DFT results

Calculations on AgCuCl6 [#148] (under 1.5 GPa pressure) with DFT-PBEsol yield a reflectance at 589 nm of 51.80 %, a refractive index at 589 nm of 1.384, an extinction coefficient at 589 nm of 2.408, a refractive index at 193 nm of 1.998 and an extinction coefficient at 193 nm of 0.331.
Calculations on Zr6MoCu [#47] with r2SCAN+SOC yield a volume of 21 Å³/atom.